{"formula": "GaS2", "sg": "P-1, no. 2", "xc": "r2SCAN+rVV10, without spin-orbit coupling, averaged at 300 K, over all directions", "mean hole mass [mₑ]": 2.85}